Relaxed structures from a DFT study of Ca on Ga's site at the threading screw (c-type) dislocation in GaN (P63mc)

They can include metastable forms and reference structures, such as a clean host or a free molecule. Learned potentials proposed many of the starting structures, and made any amorphous part.

The defect in the dipole's cell (CaGa335N336, charge -1), relaxed in r2SCAN:
672
Lattice="17.5781 -19.2567 2.5678 20.6375 19.2567 -2.5087 0 0 10.3674" pbc="T T T"
N 15.38 13.305 -1.413
N 16.967 10.535 -1.347
N 23.314 10.564 -1.297
N 24.897 13.333 -1.287
N 20.141 10.552 -1.244
N 18.548 13.314 -1.2
N 21.724 13.324 -1.163
N 20.117 16.086 -0.958
N 23.294 16.095 -0.992
Ga 13.75 8.702 -0.924
Ga 26.519 8.736 -0.869
Ga 15.346 11.459 -0.815
Ga 15.344 5.951 -0.659
Ga 24.923 5.985 -0.657
Ga 16.941 8.705 -0.687
Ga 23.331 8.728 -0.657
Ga 24.925 11.48 -0.724
Ga 20.136 8.717 -0.595
Ga 18.536 11.461 -0.625
Ga 21.732 11.471 -0.596
Ga 16.93 14.218 -0.591
Ga 18.541 5.965 -0.506
Ga 21.733 5.978 -0.502
Ga 20.127 14.216 -0.468
Ga 23.321 14.224 -0.509
N 4.256 3.242 -0.251
Ga 16.952 3.215 -0.323
Ga 20.141 3.226 -0.27
Ga 23.321 3.243 -0.329
Ga 18.513 16.966 -0.258
Ga 21.702 16.968 -0.23
Ga 12.197 0.464 0.023
Ga 15.384 0.469 -0.004
Ga 18.567 0.472 0.01
Ga 21.737 0.484 0.021
Ga 24.879 0.515 0
N 32.953 3.299 -0.036
N 7.497 3.231 0.059
N 9.263 0.39 0.237
Ga 2.64 2.288 0.232
Ga 17.008 -2.282 0.328
Ga 23.383 -2.263 0.382
Ga 5.83 2.287 0.354
Ga 34.482 2.293 0.378
N 28.245 -3.17 0.466
Ga 13.826 -2.281 0.487
Ca 31.256 1.881 0.531
N 9.052 5.95 0.501
N 31.226 5.97 0.504
Ga 26.562 -2.237 0.604
N 29.438 3.287 0.732
N 10.619 8.702 0.69
Ga 24.979 -5.017 0.777
N 8.948 -3.142 0.782
N 10.739 3.214 0.808
Ga 32.882 5.004 0.848
N 29.655 8.742 0.755
N 7.431 -5.92 0.927
Ga 12.244 -5.02 0.915
Ga 10.635 -2.242 0.943
Ga 9.051 2.386 0.874
Ga 7.393 5.032 0.872
N 12.221 5.944 0.97
N 28.044 6.008 0.97
N 13.792 8.696 1.032
Ga 26.567 -7.784 1.073
N 31.375 -3.149 1.105
Ga 8.985 7.779 1.146
N 26.475 8.75 1.085
N 15.391 11.439 1.139
Ga 10.651 -7.767 1.153
Ga 28.153 -4.996 1.167
N 24.896 11.505 1.23
N 5.815 -3.161 1.319
N 15.37 5.92 1.298
N 24.893 5.964 1.297
N 16.963 8.686 1.267
N 23.31 8.725 1.297
N 18.555 11.46 1.327
Ga 29.74 -7.784 1.431
Ga 9.064 -4.982 1.37
N 13.799 3.138 1.439
N 26.45 3.182 1.375
Ga 10.582 5.025 1.39
Ga 29.693 5.032 1.374
N 18.549 5.934 1.449
N 20.138 8.706 1.358
N 21.726 11.481 1.357
N 16.982 14.218 1.359
N 23.31 14.256 1.445
Ga 7.478 -7.767 1.51
N 34.516 -3.157 1.496
Ga 29.752 -2.154 1.504
N 21.725 5.95 1.452
Ga 12.163 7.788 1.531
N 20.142 14.237 1.485
N 16.969 3.167 1.634
N 23.316 3.186 1.628
Ga 28.107 7.826 1.573
Ga 13.756 10.537 1.634
Ga 31.327 -5.017 1.651
N 7.163 -0.37 1.666
N 28.247 0.387 1.718
N 20.146 3.181 1.686
Ga 26.519 10.577 1.729
N 18.558 16.997 1.694
N 21.718 17.004 1.724
Ga 5.877 -5.028 1.79
N 1.021 -0.407 1.849
N 4.164 -0.389 1.806
N 32.817 -0.295 1.839
Ga 26.526 5.064 1.839
Ga 15.346 7.783 1.835
Ga 15.369 13.258 1.819
Ga 7.397 -2.251 1.893
N 36.058 -0.402 1.907
Ga 28.122 2.341 1.869
Ga 13.75 5.029 1.867
Ga 24.929 7.815 1.863
Ga 16.95 10.527 1.883
Ga 23.333 10.562 1.932
Ga 24.928 13.323 1.941
N 29.578 -0.22 2.02
N 12.25 0.292 1.979
N 15.412 0.397 1.952
N 18.586 0.42 1.966
N 21.771 0.427 1.978
N 24.97 0.417 1.963
Ga 18.544 7.791 1.997
Ga 21.738 7.806 2.008
Ga 20.141 10.546 1.986
Ga 18.547 13.284 2.027
Ga 32.892 -2.246 2.111
Ga 12.229 2.221 2.056
Ga 16.948 5.043 2.099
Ga 23.336 5.062 2.097
Ga 21.734 13.303 2.066
N 18.628 -16.021 2.25
Ga 4.248 -2.278 2.189
N 2.621 2.353 2.188
Ga 20.144 5.052 2.169
Ga 23.323 16.06 2.235
N 15.445 -16.029 2.306
N 17.016 -2.334 2.283
N 20.207 -2.324 2.265
N 23.41 -2.322 2.342
Ga 8.805 0.345 2.311
Ga 15.379 2.29 2.32
Ga 24.929 2.319 2.301
N 5.806 2.381 2.304
Ga 20.13 16.044 2.27
N 13.837 -2.358 2.438
Ga 18.561 2.302 2.402
Ga 21.746 2.311 2.405
N 34.424 2.368 2.353
N 17.008 -13.283 2.505
N 20.215 -13.282 2.511
N 18.614 -5.067 2.488
N 21.811 -5.062 2.533
N 18.61 -10.545 2.609
N 17.014 -7.806 2.635
N 20.213 -7.805 2.618
N 15.419 -5.076 2.59
N 26.643 -2.341 2.584
Ga 2.597 0.463 2.588
Ga 5.715 0.475 2.586
N 13.806 -13.258 2.665
N 23.426 -13.289 2.691
N 15.41 -10.538 2.69
N 21.816 -10.545 2.684
N 25.008 -5.052 2.733
Ga 17.005 -0.451 2.704
Ga 20.183 -0.443 2.707
Ga 23.373 -0.431 2.735
Ga 26.585 -0.423 2.745
Ga 34.464 0.468 2.66
Ga 37.647 0.457 2.66
Ga 17.035 -16.976 2.802
N 13.813 -7.809 2.803
N 23.412 -7.801 2.753
Ga 13.845 -0.457 2.756
N 8.965 2.272 2.83
N 7.422 5.06 2.826
N 32.843 5.106 2.82
N 25.015 -10.553 2.914
N 12.199 -10.528 2.923
N 12.233 -5.085 2.868
N 10.681 -2.418 2.903
Ga 31.371 0.626 2.863
N 31.138 2.486 2.858
N 26.6 -7.805 3.028
Ga 18.617 -3.198 2.982
Ga 21.804 -3.188 3.015
Ga 4.201 3.213 2.976
Ga 15.415 -14.224 3.123
Ga 18.607 -14.22 3.06
Ga 21.793 -14.22 3.147
N 10.61 -7.763 3.109
N 28.199 -5.075 3.124
Ga 15.444 -3.207 3.072
Ga 10.717 -0.532 3.11
N 9.031 7.765 3.104
Ga 17.015 -11.469 3.24
Ga 20.201 -11.465 3.241
Ga 17.029 -5.957 3.208
Ga 20.209 -5.95 3.183
Ga 25.002 -3.165 3.183
Ga 15.432 -8.714 3.348
Ga 18.614 -8.711 3.259
Ga 21.797 -8.706 3.322
Ga 23.391 -5.942 3.307
N 9.011 -4.986 3.331
Ga 7.376 3.18 3.272
Ga 32.824 3.234 3.257
N 29.614 5.063 3.333
Ga 13.831 -11.459 3.396
Ga 23.383 -11.468 3.401
N 29.786 -7.801 3.389
Ga 13.854 -5.971 3.391
Ga 12.303 -3.237 3.37
N 29.923 -2.485 3.445
N 10.627 4.971 3.352
Ga 24.973 -8.713 3.533
N 7.433 -7.747 3.467
N 12.204 7.751 3.49
N 28.061 7.816 3.529
Ga 12.238 -8.702 3.581
Ga 26.556 -5.955 3.593
N 31.418 -5.087 3.601
N 13.792 10.524 3.59
Ga 10.65 -11.471 3.697
Ga 10.656 -5.93 3.735
N 5.846 -4.976 3.748
Ga 28.188 -3.241 3.675
Ga 8.978 5.925 3.725
Ga 31.279 5.958 3.72
N 26.486 10.575 3.684
N 27.958 2.275 3.83
N 13.796 4.986 3.825
N 26.457 5.052 3.796
N 15.377 7.762 3.791
N 24.895 7.808 3.818
N 16.97 10.529 3.836
N 15.386 13.29 3.77
Ga 9.065 -8.69 3.915
Ga 28.151 -8.713 3.859
N 7.431 -2.168 3.852
Ga 29.657 3.217 3.939
Ga 10.572 8.698 3.917
N 20.145 10.546 3.938
N 23.315 10.564 3.886
N 24.898 13.333 3.897
Ga 29.752 -5.966 4.011
Ga 9.08 -3.162 3.986
N 12.242 2.179 4
Ga 10.564 3.139 4.001
N 18.554 7.777 3.95
N 21.727 7.794 3.961
Ga 29.702 8.727 3.982
N 18.56 13.299 3.979
N 21.728 13.321 4.02
N 33.005 -2.268 4.051
N 4.257 -2.23 4.144
Ga 29.707 -0.716 4.115
N 16.966 5.012 4.053
N 20.139 5.028 4.122
N 23.304 5.042 4.051
Ga 7.479 -5.926 4.155
Ga 12.153 5.932 4.197
Ga 28.103 5.985 4.187
N 20.127 16.078 4.225
N 23.297 16.094 4.191
N 15.382 2.248 4.274
N 24.868 2.286 4.252
Ga 13.75 8.698 4.26
Ga 26.519 8.737 4.314
Ga 31.401 -3.298 4.354
N 18.556 2.266 4.356
N 21.723 2.277 4.359
Ga 15.348 11.449 4.371
Ga 5.897 -3.173 4.544
N 2.648 0.503 4.54
N 5.851 0.537 4.518
Ga 15.344 5.95 4.525
Ga 24.922 5.989 4.526
Ga 16.942 8.701 4.497
Ga 23.33 8.728 4.527
Ga 24.925 11.481 4.46
N 34.509 0.494 4.614
N 37.68 0.495 4.614
Ga 26.506 3.26 4.593
Ga 20.137 8.714 4.588
Ga 18.541 11.452 4.557
Ga 21.733 11.469 4.587
Ga 16.946 14.192 4.588
Ga 34.534 -3.236 4.711
N 13.776 -0.506 4.713
N 16.976 -0.488 4.659
N 20.155 -0.481 4.661
N 23.308 -0.479 4.687
N 26.389 -0.484 4.703
N 31.299 0.34 4.749
Ga 13.742 3.201 4.662
Ga 18.541 5.963 4.678
Ga 21.733 5.978 4.682
Ga 20.131 14.209 4.715
Ga 23.323 14.223 4.675
N 17.005 -16.913 4.76
N 18.599 -3.224 4.937
Ga 7.506 -0.402 4.905
Ga 27.997 0.529 4.901
N 4.252 3.241 4.933
Ga 16.952 3.214 4.861
Ga 20.142 3.226 4.914
Ga 23.323 3.245 4.855
Ga 18.523 16.951 4.923
N 18.605 -14.172 5.015
N 15.393 -3.228 5.028
N 21.802 -3.222 4.972
Ga 4.258 -0.447 5.04
Ga 21.707 16.965 4.953
N 15.405 -14.172 5.082
N 21.801 -14.166 5.101
N 20.211 -5.963 5.138
N 25.01 -3.22 5.143
Ga 1.057 -0.459 5.077
Ga 32.935 -0.53 5.065
Ga 36.088 -0.469 5.131
N 10.465 -0.403 5.091
N 17.007 -11.438 5.195
N 20.208 -11.437 5.194
N 18.61 -8.701 5.213
N 17.006 -5.963 5.162
Ga 12.197 0.464 5.207
Ga 15.384 0.469 5.18
Ga 18.567 0.472 5.194
Ga 21.737 0.484 5.205
Ga 24.878 0.516 5.181
N 7.496 3.23 5.243
N 32.833 3.235 5.235
N 15.406 -8.697 5.303
N 21.814 -8.704 5.276
N 13.797 -5.957 5.347
N 23.416 -5.965 5.264
N 12.168 -3.201 5.334
N 23.409 -11.45 5.355
N 13.806 -11.428 5.352
N 9.263 0.391 5.42
Ga 2.633 2.289 5.415
Ga 15.403 -16.053 5.531
Ga 18.598 -16.049 5.479
N 12.199 -8.693 5.538
N 25.012 -8.723 5.489
Ga 17.008 -2.282 5.512
Ga 20.195 -2.277 5.492
Ga 5.828 2.287 5.538
N 26.611 -5.969 5.551
N 28.23 -3.198 5.632
Ga 23.381 -2.262 5.566
Ga 34.469 2.267 5.568
Ga 17.008 -13.301 5.733
Ga 20.192 -13.296 5.74
N 10.604 -11.446 5.656
N 10.592 -5.928 5.695
Ga 18.611 -5.032 5.718
Ga 13.826 -2.28 5.671
N 9.051 5.947 5.684
N 31.224 5.975 5.681
Ga 18.606 -10.543 5.839
N 28.197 -8.731 5.817
Ga 20.204 -7.786 5.848
Ga 15.427 -5.035 5.82
Ga 21.797 -5.028 5.762
Ga 26.561 -2.237 5.784
Ga 13.828 -13.292 5.884
Ga 23.375 -13.303 5.917
Ga 15.424 -10.542 5.921
Ga 21.791 -10.543 5.913
N 9.02 -8.689 5.872
Ga 17.019 -7.788 5.866
Ga 31.278 2.284 5.914
N 29.588 3.209 5.903
N 10.618 8.698 5.873
N 29.655 8.737 5.939
Ga 13.833 -7.788 6.033
Ga 23.389 -7.786 5.981
N 29.793 -5.961 5.969
Ga 24.978 -5.018 5.959
N 8.949 -3.141 5.966
N 10.738 3.214 5.992
Ga 32.875 5.037 6.05
Ga 24.976 -10.556 6.141
Ga 12.237 -10.54 6.149
N 7.431 -5.919 6.111
Ga 12.244 -5.02 6.099
Ga 10.635 -2.241 6.127
Ga 9.05 2.386 6.057
Ga 7.392 5.031 6.056
N 28.059 5.972 6.144
N 12.22 5.942 6.153
N 13.792 8.692 6.216
Ga 10.651 -7.766 6.336
Ga 26.564 -7.79 6.255
Ga 28.143 -5.017 6.35
N 31.396 -3.183 6.282
Ga 8.984 7.777 6.33
N 26.483 8.737 6.269
N 15.393 11.428 6.324
N 24.9 11.499 6.414
N 5.816 -3.161 6.503
Ga 29.708 5.027 6.532
N 15.371 5.918 6.482
N 24.905 5.955 6.483
N 16.965 8.681 6.451
N 20.141 8.7 6.542
N 23.315 8.72 6.481
N 18.562 11.447 6.511
N 21.729 11.477 6.541
N 16.998 14.183 6.541
Ga 29.74 -7.792 6.616
Ga 9.064 -4.981 6.554
N 13.799 3.137 6.623
N 26.505 3.17 6.552
Ga 10.582 5.024 6.573
N 18.551 5.931 6.633
N 21.73 5.946 6.636
N 23.313 14.253 6.629
Ga 7.478 -7.766 6.693
N 34.547 -3.199 6.663
Ga 29.717 -2.254 6.662
Ga 12.162 7.785 6.715
N 20.146 14.23 6.669
Ga 31.331 -5.039 6.842
N 7.164 -0.37 6.85
N 16.971 3.166 6.818
N 23.333 3.183 6.812
Ga 28.113 7.806 6.751
Ga 13.756 10.533 6.818
N 28.226 0.349 6.873
N 20.152 3.179 6.87
Ga 26.523 10.569 6.912
N 18.56 16.983 6.878
N 21.721 17 6.907
Ga 5.877 -5.028 6.973
N 1.032 -0.41 7.032
N 4.168 -0.389 6.99
N 32.951 -0.43 7.001
Ga 26.535 5.051 7.028
Ga 15.346 7.781 7.019
Ga 24.933 7.809 7.047
Ga 15.372 13.249 7.001
Ga 7.398 -2.251 7.076
N 36.085 -0.418 7.09
N 15.413 0.396 7.136
N 18.587 0.42 7.15
N 24.971 0.413 7.145
Ga 28.158 2.288 7.054
Ga 13.751 5.028 7.051
Ga 16.953 10.522 7.067
Ga 23.337 10.559 7.116
Ga 24.931 13.32 7.125
N 29.495 -0.338 7.195
N 12.251 0.291 7.163
N 21.771 0.426 7.162
Ga 12.229 2.22 7.24
Ga 18.546 7.789 7.181
Ga 21.741 7.802 7.192
Ga 20.146 10.539 7.17
Ga 18.557 13.267 7.213
Ga 21.738 13.3 7.25
Ga 32.93 -2.33 7.296
Ga 16.95 5.042 7.283
Ga 23.341 5.058 7.282
N 18.617 -16.019 7.434
Ga 4.25 -2.278 7.372
N 20.206 -2.324 7.448
N 2.626 2.352 7.371
Ga 20.147 5.051 7.353
Ga 23.325 16.058 7.419
N 15.408 -16.021 7.488
N 17.016 -2.334 7.466
N 23.406 -2.322 7.525
Ga 8.806 0.346 7.495
Ga 15.38 2.289 7.504
Ga 24.95 2.314 7.479
N 34.473 2.333 7.522
N 5.808 2.381 7.487
Ga 20.135 16.039 7.453
N 13.837 -2.358 7.622
Ga 18.564 2.301 7.586
Ga 21.754 2.31 7.588
N 17.003 -13.285 7.689
N 20.213 -13.283 7.695
N 18.612 -5.068 7.672
N 21.808 -5.063 7.717
N 13.796 -13.277 7.842
N 18.609 -10.546 7.792
N 17.012 -7.808 7.819
N 20.211 -7.806 7.802
N 15.419 -5.077 7.773
N 26.634 -2.349 7.764
Ga 31.373 0.427 7.768
Ga 2.603 0.463 7.771
Ga 5.718 0.475 7.77
Ga 37.66 0.452 7.842
N 23.424 -13.291 7.874
N 15.406 -10.545 7.875
N 21.814 -10.547 7.867
N 23.41 -7.804 7.936
N 25.002 -5.057 7.915
Ga 13.845 -0.457 7.94
Ga 17.006 -0.451 7.888
Ga 20.183 -0.443 7.891
Ga 23.373 -0.431 7.919
Ga 26.58 -0.43 7.932
Ga 34.493 0.435 7.857
N 31.272 2.339 7.909
Ga 17.018 -16.97 7.982
N 13.813 -7.811 7.987
N 8.966 2.272 8.014
N 7.422 5.061 8.01
N 32.839 5.101 7.988
N 25.012 -10.558 8.097
N 12.199 -10.532 8.107
N 12.233 -5.087 8.051
N 10.681 -2.419 8.087
Ga 18.605 -14.22 8.244
N 26.593 -7.818 8.211
Ga 18.616 -3.199 8.165
Ga 21.801 -3.189 8.199
Ga 4.204 3.213 8.16
Ga 15.414 -14.225 8.314
Ga 21.791 -14.221 8.331
N 10.61 -7.766 8.293
N 28.177 -5.109 8.306
Ga 15.444 -3.208 8.255
Ga 10.717 -0.533 8.294
N 9.031 7.766 8.288
Ga 17.014 -11.47 8.425
Ga 20.2 -11.466 8.425
Ga 18.613 -8.712 8.443
Ga 17.028 -5.959 8.392
Ga 20.207 -5.951 8.367
Ga 24.995 -3.17 8.364
Ga 32.902 3.209 8.427
Ga 15.43 -8.717 8.532
Ga 21.794 -8.708 8.506
Ga 23.386 -5.944 8.491
N 9.012 -4.987 8.515
Ga 7.378 3.18 8.456
N 10.627 4.972 8.535
N 29.619 5.056 8.492
Ga 13.828 -11.466 8.581
Ga 23.381 -11.471 8.585
N 29.783 -7.812 8.572
Ga 13.853 -5.972 8.575
Ga 12.303 -3.238 8.554
N 29.877 -2.605 8.573
Ga 24.968 -8.72 8.718
N 7.434 -7.75 8.65
N 12.204 7.752 8.674
N 28.063 7.81 8.707
Ga 12.239 -8.704 8.765
Ga 26.541 -5.973 8.78
N 31.418 -5.113 8.789
N 13.791 10.529 8.775
Ga 10.649 -11.467 8.886
Ga 10.656 -5.932 8.919
N 5.847 -4.977 8.931
Ga 28.152 -3.281 8.867
Ga 8.979 5.926 8.909
Ga 31.29 5.944 8.916
N 26.487 10.573 8.867
Ga 28.148 -8.718 9.043
N 7.431 -2.169 9.035
N 27.935 2.222 9.003
N 13.796 4.987 9.009
N 26.464 5.038 8.985
N 15.377 7.764 8.975
N 24.896 7.804 9.002
Ga 9.064 -8.693 9.1
N 18.553 7.78 9.134
N 21.726 7.795 9.145
Ga 10.573 8.701 9.101
Ga 29.746 -5.976 9.193
Ga 9.08 -3.163 9.17
N 33.033 -2.382 9.231
Ga 29.66 -0.821 9.198
N 12.241 2.179 9.184
Ga 10.564 3.139 9.184
Ga 29.524 3.287 9.198
N 16.966 5.013 9.237
N 23.304 5.04 9.235
Ga 29.703 8.724 9.167
Ga 7.479 -5.928 9.338
N 4.259 -2.231 9.328
N 20.139 5.028 9.306
N 24.862 2.279 9.429
Ga 12.154 5.933 9.38
Ga 28.097 5.992 9.389
Ga 31.377 -3.312 9.531
N 15.382 2.249 9.458
N 18.556 2.266 9.54
N 21.722 2.276 9.541
N 31.305 -0.015 9.585
Ga 5.897 -3.175 9.727
N 2.648 0.501 9.724
N 5.851 0.536 9.702
N 16.976 -0.488 9.842
N 20.155 -0.481 9.845
N 34.484 0.462 9.815
N 37.677 0.488 9.798
Ga 13.742 3.201 9.845
Ga 26.496 3.243 9.79
N 17.019 -16.917 9.938
Ga 34.556 -3.28 9.904
N 13.776 -0.506 9.896
N 23.31 -0.48 9.871
N 26.392 -0.487 9.897
N 18.599 -3.224 10.12
Ga 7.506 -0.403 10.089
Ga 28.026 0.474 10.112
N 18.605 -14.173 10.199
N 15.393 -3.229 10.212
N 21.803 -3.223 10.156
Ga 32.919 -0.622 10.179
Ga 4.258 -0.449 10.223
N 15.403 -14.178 10.27
N 21.802 -14.166 10.285
N 17.006 -5.963 10.346
N 20.211 -5.963 10.322
N 25.012 -3.221 10.326
Ga 1.056 -0.462 10.261
Ga 36.083 -0.477 10.315
N 10.465 -0.403 10.275
N 17.006 -11.439 10.378
N 20.208 -11.437 10.378
N 18.61 -8.701 10.396
N 23.417 -5.965 10.448
N 13.805 -11.434 10.534
N 23.41 -11.449 10.539
N 15.406 -8.699 10.486
N 21.814 -8.704 10.46
N 13.797 -5.959 10.531
N 12.168 -3.202 10.517
Ga 15.426 -16.063 10.718
Ga 18.606 -16.05 10.662
N 12.199 -8.696 10.721
N 25.013 -8.72 10.674
N 26.615 -5.962 10.74
Ga 20.195 -2.277 10.676
N 10.604 -11.457 10.843
Ga 17.007 -13.302 10.919
Ga 20.192 -13.295 10.924
N 10.591 -5.929 10.878
Ga 18.611 -5.033 10.901
Ga 21.798 -5.028 10.946
Ga 18.606 -10.544 11.023
N 28.198 -8.728 11.001
Ga 17.019 -7.789 11.049
Ga 20.204 -7.786 11.032
Ga 15.427 -5.036 11.004
Ga 13.824 -13.299 11.08
Ga 23.375 -13.302 11.101
Ga 15.422 -10.544 11.105
Ga 21.792 -10.542 11.097
N 9.02 -8.692 11.056
Ga 13.833 -7.789 11.217
Ga 23.389 -7.786 11.165
N 29.793 -5.953 11.152
Ga 24.977 -10.554 11.325
Ga 12.237 -10.544 11.334
